Computed values

## TiIrSi in P31m, neutral Ti-on-Ir antisite, 27-atom cell, from the pure elements
SevenNet-l3i5 (machine-learned potential) results
formation energy E_f: 0.1 eV